Calculated properties

According to r²SCAN, the (0001) face of rhombohedral LuOF (space group R3̄m) (film thickness 6.2 Å) has a conduction band minimum below the vacuum level of 1.74 eV.
At the HSE06@PBE level, the (11-20) surface of HgZnSSe (space group P3m1) (4.1 Å film) shows a conduction band minimum below the vacuum level of 3.63 eV.
According to r²SCAN, the (112̄0) face of rhombohedral ordered In₀.₄Ga₀.₄Al₀.₂P (space group R3m) (film thickness 8.0 Å) has a conduction band minimum below the vacuum level of 3.98 eV.
At the HSE06@PBE level, a freestanding sheet of monoclinic ordered W₀.₅Mo₀.₅O₂ (space group Cm) (layer count 1) shows a conduction band minimum below the vacuum level of 4.97 eV.